compound & space group & functional & calculated energy band gap [eV] \\
\hline
Fe2(PO4)Cl & C2/c & HSE06 & 3.61 \\
CaLa₂O₂ & I4/mmm & HSE06 & 0.00 \\